Simulation summary

r2SCAN with HSE06 band edges run on Pd2Si on CdTe(001) (remark: this method failed a lab check: a barrier's change between two contacts on one III–V crystal; this method failed a lab check: a barrier's change between two nitrides or other such compounds on Si or Ge) finished: electron barrier = 0.55 eV, hole barrier = 0.69 eV
r2SCAN+rVV10 with HSE06 band edges run on MnGa(001)/CdZnTe2(001) [zincblende (100)] contact (remark: this method failed a lab check: a barrier's change between two metals on one substrate) finished: electron barrier = 1.13 eV, hole barrier = 0.40 eV
r2SCAN+rVV10 with HSE06 band edges run on HfTe2/ML MoS2 (remark: this method failed a lab check: a barrier's change between two contacts, against spectra) finished: electron barrier = 0.696 eV, hole barrier = 1.382 eV
r2SCAN with HSE06 band edges run on ZrAg/H-terminated diamond(100) (remark: this method failed its lab check) finished: electron barrier = 4.84 eV, hole barrier = 0.45 eV
r2SCAN+rVV10 with HSE06 band edges run on TiN(001) on Ga2O3(11−20) (corundum structure) finished: electron barrier = 0.21 eV [experiment: TiN on Ga2O3 (β): Schottky barrier for electrons 0.98 eV (3e+17 carriers per cm³, n-type, TiN by ALD at 350 C, ideality factor 1.09, I-V)]
r2SCAN+rVV10 with HSE06 band edges run on monolayer SnSe2 on HfN(100) (remark: the sheet didn't stay whole; this method failed a lab check: a barrier's change between two contacts, against spectra) finished: electron barrier = 0.056 eV, hole barrier = 1.379 eV
r2SCAN with hybrid band edges run on amorphous Hf0.6Si0.4O2 on 4H-SiC (remark: a learned potential made the glass; this method failed a lab check: barrier for electrons) finished: electron barrier = 1.78 eV
r2SCAN+rVV10 with HSE06 band edges run on Pt(001)/WO3(001) stack finished: electron barrier = 0.28 eV
r2SCAN with HSE06 band edges run on BeAu/AlGaN2(000-1) (remark: this method failed its lab check) finished: electron barrier = 2.04 eV, hole barrier = 2.14 eV
r2SCAN with hybrid band edges run on Si3Ge–a-Y0.8Ta0.2O1.7 interface (remark: a learned potential made the glass; this method failed its lab check) finished: electron barrier = 1.748 eV, hole barrier = 3.175 eV
r2SCAN with HSE06 band edges run on MoRh3/3C-SiC(110) (remark: this method failed its lab check) finished: electron barrier = 0.71 eV, hole barrier = 1.51 eV
r2SCAN+rVV10 with HSE06 band edges run on NbSe2(0001)/LiO(0001) contact (remark: this method failed a lab check: a barrier's change between two metals on one substrate) finished: electron barrier = 3.27 eV, hole barrier = 1.09 eV
r2SCAN+rVV10 with HSE06 band edges run on Ti2GaN(0001)/hexagonal CdSe(0001)A contact (remark: this method failed a lab check: a barrier's change between two metals on one substrate) finished: electron barrier = 0.04 eV, hole barrier = 1.42 eV
r2SCAN run on NiSi2(001)/Si(001) interface (remark: an idealized interface; this method failed its lab check) finished: electron barrier = 0.22 eV, hole barrier = 0.56 eV
r2SCAN with HSE06 band edges run on AuCu3 on c-BN(001) (remark: this method failed its lab check) finished: electron barrier = 3.47 eV, hole barrier = 2.31 eV
r2SCAN+rVV10 with HSE06 band edges run on Ru(0001)/cubic ZrO2(111) contact (remark: this method failed a lab check: a barrier's change between two metals on one substrate) finished: electron barrier = 1.41 eV, hole barrier = 3.58 eV